First-principles data

hexagonal ZnKSb(11-20) surface (P63/mmc, No. 194), 4.5 Å film by GAM → E_vac − E_CBM 2.4 eV
HfZrSnSe6 (R3), sheet, 1 layer by r2SCAN+rVV10 → E_vac − E_CBM 5.7 eV
tetragonal MnSr2O3F(100) surface (P4/nmm, No. 129), 7.6 Å film by r2SCAN+rVV10 (remark: not the ground state) → E_vac − E_CBM 3.3 eV
tetragonal V2HfCaO8(100) surface (I-4m2, No. 119), 10.5 Å film by GGA-PBEsol → E_vac − E_CBM 4.9 eV
tetragonal TiNaK2OF5(100) surface (I4mm, No. 107), 8.8 Å film by HSE12s → E_vac − E_CBM 2.1 eV
trigonal InSnRbCl6(11-20) surface (P312, No. 149), 3.5 Å film by MS1 → E_vac − E_CBM 3.7 eV
Ag2HgGeS2Te2 (Fmm2), (110) surface, 6.0 Å film by HSE12 (remark: doubtful: this k-mesh is coarse for a metal) → E_vac − E_CBM 3.7 eV
monoclinic TlAsSe3(100) surface (P21, No. 4), 14.3 Å film by BEEF-vdW → E_vac − E_CBM 4.0 eV
Na2AgAsS4 (I-4), (100) surface, 10.5 Å film by r2SCAN+rVV10 → E_vac − E_CBM 3.9 eV
rhombohedral ordered Cd0.2Zn0.8Se0.2Te0.8(11-20) surface (R3m, No. 160), 4.3 Å film by GGA-PBEsol → E_vac − E_CBM 3.2 eV
ordered InSe0.75S0.25, Ga incorporated on the In sublattice (GaIn) (site 1 of 4) in a sheet, 25% Ga by r2SCAN+D4 (remark: doubtful) → E_vac − E_CBM 4.2 eV
monoclinic ordered Mg0.2Cd0.8Se0.4Te0.6(010) surface (Cm, No. 8), 8.9 Å film by TM → E_vac − E_CBM 3.8 eV
hexagonal Mg3BN3(0001) surface (P63/m, No. 176), 4.5 Å film by r²SCAN → E_vac − E_CBM 2.6 eV
In2Ga4Te5Se, sheet by HSEsol (remark: doubtful) → E_vac − E_CBM 3.5 eV
ScYSb2, (001) film, about 8 Å thick ({110} on the underlying cubic axes), with As for the outermost Sb by HSE06 → E_vac − E_CBM 3.4 eV
monoclinic TaGaO4(110) surface (C2/m, No. 12), 7.2 Å film by SCAN → E_vac − E_CBM 3.1 eV
Ga5PAs3Sb (Imm2), (010) surface, 4.0 Å film by LDA → E_vac − E_CBM 3.9 eV
monoclinic Ga2I3(100) surface (P21/c, No. 14), 12.8 Å film by GGA-PBEsol → E_vac − E_CBM 3.5 eV
Pb4S3Se (Pmmn), (100) surface, 10.5 Å film by optB86b-vdW → E_vac − E_CBM 4.5 eV
tetragonal ordered InP0.8As0.2(100) surface (I-4, No. 82), 14.0 Å film by AM05 → E_vac − E_CBM 3.3 eV
In3Al2N3P2 (Cm), (010) surface, 7.2 Å film by optB88-vdW → E_vac − E_CBM 4.3 eV
monoclinic GeSi5(010) surface (P21/m, No. 11), 5.8 Å film, hydrogen-capped by LDA → E_vac − E_CBM 3.5 eV
monoclinic Cd2Cu2Ba2S5(100) surface (C2/m, No. 12), 6.6 Å film by optB88-vdW → E_vac − E_CBM 2.7 eV
orthorhombic TlNa4I5(010) surface (Immm, No. 71), 9.9 Å film by HISS+SOC → E_vac − E_CBM 2.4 eV
monoclinic ordered In0.5Ga0.5S0.5Se0.5 (Cm, No. 8), sheet, 1 layer by HSE06@PBE → E_vac − E_CBM 3.3 eV
monoclinic SbSe2 (C2/m, No. 12), sheet, 2 layers by r2SCAN+D3(BJ) → E_vac − E_CBM 3.9 eV
ZrHf2S4Se2, sheet by TM → E_vac − E_CBM 5.1 eV
monoclinic Ca4O3F2(110) surface (C2/m, No. 12), 12.6 Å film by r²SCAN → E_vac − E_CBM 1.2 eV
bowieite (Rh2S3), (010)-oriented surface, 11.9 Å film by HSE06 → E_vac − E_CBM 5.4 eV
orthorhombic FeTlBr3(010) surface (Pnma, No. 62), 3.8 Å film by HSE06 → E_vac − E_CBM 3.2 eV
2H-YCuO2 (P63/mmc), (11-20) surface, 3.5 Å film by r²SCAN → E_vac − E_CBM 2.2 eV
SrCrF6 (R-3m), (11-20) surface, 7.1 Å film by r²SCAN → E_vac − E_CBM 7.4 eV